{"formula": "ordered Cd0.5Zn0.5Se0.875Te0.125", "sg": "#156", "case": "point defect In_Cd (site 3 of 4), 1/12 substitution", "xc": "r2SCAN", "energy of substitution [eV]": 1.03}
{"formula": "ScSi2NbO8", "sg": "#82", "case": "point defect Ga_Si (site 2 of 2), 1/4 substitution", "xc": "r2SCAN", "energy of substitution [eV]": 4.62}